SevenNet-l3i5 (machine-learned potential) gives tetragonal SrNi2P2 (I4/mmm) (+2.4% (110) biaxial strain) a ΔE vs. the undeformed cell of 4.242 meV/atom and an average in-plane normal stress (+ tensile, − compressive) of 1.636 GPa.
PET-OMat-S (machine-learned potential) predicts that orthorhombic Ta3Co5 (Cmmm) (uniaxial [010] strain of -1.2%) has a ΔE vs. the undeformed cell of 1.148 meV/atom and a uniaxial stress (+ tensile, − compressive) of -2.304 GPa.
DFT (LDA) predicts that cubic Na3TeF (Pm-3m) (+0.5% (001) biaxial strain) has a ΔE vs. the undeformed cell of 0.247 meV/atom and an average in-plane normal stress (+ tensile, − compressive) of 0.413 GPa.
CHGNet 0.3.0 (machine-learned potential) gives tetragonal V5Pd (P4/mmm) (-0.8% (001) biaxial strain) a ΔE vs. the undeformed cell of 0.684 meV/atom and an average in-plane normal stress (+ tensile, − compressive) of -1.027 GPa.
MACE-MPA-0 (machine-learned potential) predicts that orthorhombic MgCu2SiSe4 (Pmn21) (+1.5% (010) biaxial strain) has a ΔE vs. the undeformed cell of 2.561 meV/atom and an average in-plane normal stress (+ tensile, − compressive) of 1.212 GPa.
r2SCAN+D3(BJ) predicts that n-butane (C4H10) (-3.6% (001) biaxial strain) has a ΔE vs. the undeformed cell of 1.447 meV/atom and an average in-plane normal stress (+ tensile, − compressive) of -0.964 GPa.
DFT-PBEsol predicts that Sb2InSn (P4/mmm) (-1% biaxial strain in the (001) plane) (remark: doubtful) has a ΔE vs. the undeformed cell of 2.875 meV/atom.
EAM (force field) predicts that Ag7Al3 (C2/m) (+0.75% shear strain between [001] and [010]) has a ΔE vs. the undeformed cell of 0.128 meV/atom and a tangential stress of 0.325 GPa.
PET-MAD-S 1.6 (machine-learned potential) predicts that monoclinic ZrTa6C7 (C2/m) (+3% (001) biaxial strain) has a ΔE vs. the undeformed cell of 28.71 meV/atom and an average in-plane normal stress (+ tensile, − compressive) of 13.51 GPa.
SevenNet-0 (machine-learned potential) gives tetragonal LaSc3Co4Ge2Si2 (I4mm) (-1% (001) biaxial strain) a ΔE vs. the undeformed cell of 1.307 meV/atom and an average in-plane normal stress (+ tensile, − compressive) of -1.201 GPa.
MACE-MPA-0 (machine-learned potential) gives Ni7AlGe2 (I4/mmm) (+0.75% biaxial strain in the (001) plane) a ΔE vs. the undeformed cell of 0.434 meV/atom and an average in-plane normal stress (+ tensile, − compressive) of 0.715 GPa.
DFT-PBEsol gives tetragonal HgAl2Po4 (I-4) ((001) in-plane biaxial strain of +3%, no out-of-plane cell relaxation) a ΔE vs. the undeformed cell of 10.39 meV/atom and an average in-plane normal stress (+ tensile, − compressive) of 1.538 GPa.
DFT-r2SCAN gives In6AsP5 (P31m) (+3% shear strain between [11-20] and [1-100]) a ΔE vs. the undeformed cell of 2.432 meV/atom and a tangential stress of 0.995 GPa.
PET-MAD-S 1.6 (machine-learned potential) predicts that monoclinic ordered Ag2GeS2Te0.5Se0.5 (Cm) ((001) in-plane biaxial strain of +2%, no out-of-plane cell relaxation) has a ΔE vs. the undeformed cell of 6.403 meV/atom and an average in-plane normal stress (+ tensile, − compressive) of 2.044 GPa.
r2SCAN+D3(BJ) gives rhombohedral WS2 (uniaxial [1-100] strain of +1.5%) a ΔE vs. the undeformed cell of 2.896 meV/atom and a uniaxial stress (+ tensile, − compressive) of 3.472 GPa.
DFT-r2SCAN gives orthorhombic Cs2AuBi (Cmcm) (+1.5% (001) biaxial strain) a ΔE vs. the undeformed cell of 1.422 meV/atom and an average in-plane normal stress (+ tensile, − compressive) of 0.358 GPa.
CHGNet 0.3.0 (machine-learned potential) predicts that monoclinic ordered Ta2In0.5Ga0.5 (C2/m) (+2% (001) biaxial strain) (remark: doubtful: it relaxed to a cell whose proportions differ from the given one's by over 8%) has a ΔE vs. the undeformed cell of 3.980 meV/atom and an average in-plane normal stress (+ tensile, − compressive) of 1.737 GPa.
GFN1-xTB (tight binding) gives trigonal InGa4AlN6 (P3) (ε = -1.5% along [0001], all other strain components zero) a ΔE vs. the undeformed cell of 1.762 meV/atom and a uniaxial stress (+ tensile, − compressive) of -2.905 GPa.
DFT-r2SCAN predicts that cubic AsTe (Fm-3m) (+2.4% shear, axes [001] and [110]) (remark: doubtful: the k-mesh, or the interpolation on it, may be too coarse) has a ΔE vs. the undeformed cell of 0.253 meV/atom and a tangential stress of 0.197 GPa.
EAM (force field) gives tetragonal Ti4TaAl5 (P4/mmm) (-1.6% (001) biaxial strain) (remark: doubtful: it relaxed to a cell whose proportions differ from the given one's by over 8%) a ΔE vs. the undeformed cell of 3.661 meV/atom and an average in-plane normal stress (+ tensile, − compressive) of -2.186 GPa.
DFT-r2SCAN gives Cs2UO4 (I4/mmm) (+0.75% biaxial strain in the (001) plane) a ΔE vs. the undeformed cell of 1.088 meV/atom and an average in-plane normal stress (+ tensile, − compressive) of 1.096 GPa.
PET-OMAD-S (machine-learned potential) predicts that monoclinic ordered Cu2ZrTe2.5S0.5 (Cm) (+3% (001) biaxial strain) has a ΔE vs. the undeformed cell of 11.51 meV/atom and an average in-plane normal stress (+ tensile, − compressive) of 2.520 GPa.
SevenNet-l3i5 (machine-learned potential) predicts that tetragonal MnFePtNi9 (P4mm) ((001) in-plane biaxial strain of -3.6%, no out-of-plane cell relaxation) has a ΔE vs. the undeformed cell of 43.60 meV/atom and an average in-plane normal stress (+ tensile, − compressive) of -18.73 GPa.
DFT (LDA) gives ferruccite (NaBF4) (Cmcm) (+2.4% uniaxial strain along [001]) a ΔE vs. the undeformed cell of 1.695 meV/atom and a uniaxial stress (+ tensile, − compressive) of 1.787 GPa.
DFT-PBEsol predicts that monoclinic KBe2F5 (C2) (uniaxial [001] strain of +0.5%) has a ΔE vs. the undeformed cell of -0.034 meV/atom and a uniaxial stress (+ tensile, − compressive) of 0.101 GPa.
CHGNet 0.3.0 (machine-learned potential) predicts that EuGe2-type BaSi2 (uniaxial [1-100] strain of -2%) has a ΔE vs. the undeformed cell of 0.806 meV/atom and a uniaxial stress (+ tensile, − compressive) of -0.548 GPa.
SevenNet-0 (machine-learned potential) predicts that CuMnO2 (P-1) (+2% uniaxial strain along [100], other dimensions held) has a ΔE vs. the undeformed cell of 2.412 meV/atom and a uniaxial stress (+ tensile, − compressive) of 3.039 GPa.
EAM (force field) predicts that L12 TiCo3 (Pm-3m) (-1.5% uniaxial strain along [111]) has a ΔE vs. the undeformed cell of 2.026 meV/atom and a uniaxial stress (+ tensile, − compressive) of -3.437 GPa.
SevenNet-l3i5 (machine-learned potential) predicts that tetragonal La2Pt3ZnSn4 (P-4m2) (-1.5% (001) biaxial strain) has a ΔE vs. the undeformed cell of 1.744 meV/atom and an average in-plane normal stress (+ tensile, − compressive) of -0.811 GPa.
SevenNet-0 (machine-learned potential) gives monoclinic YIrAgAl5 (C2/m) (uniaxial [010] strain of +1%) a ΔE vs. the undeformed cell of 0.383 meV/atom and a uniaxial stress (+ tensile, − compressive) of 0.693 GPa.
SOGGA predicts that orthorhombic Pt5Cu2Al7 (Cmmm) (-2.4% (001) biaxial strain) (remark: doubtful) has a ΔE vs. the undeformed cell of 9.259 meV/atom.
SevenNet-0 (machine-learned potential) gives cubic CaZn7O12 (Im-3) (+1% (001) biaxial strain) a ΔE vs. the undeformed cell of 0.504 meV/atom and an average in-plane normal stress (+ tensile, − compressive) of 0.728 GPa.